Calculated properties

formula, case, functional, remark, KIE (kH/kD) of the reverse reaction at 125 °C, KIE (kH/kD) of the reverse reaction at 400 °C
Ga dangling bond with two As and one O back-bond near the Al2O3/Ga-terminated GaAs(001) interface, "0.5 Å into the GaAs from interface 2, the lower cation-terminated (001) face of GaAs against Al2O3, total charge 0, reaction: Ga• + NH3 → Ga-NH2 + H", r2SCAN + harmonic transition-state theory, "one path at one site in one model; the released atom ends up bonded, not free; only H's modes are counted; no tunnelling; not checked against measurements", 1.7, 1.5